Calculated properties

tetragonal C4H12F2CuN20 (#104)
functional: r2SCAN+D3(BJ)-ATM
largest local spin magnetic moment μ_spin: 0.708 μB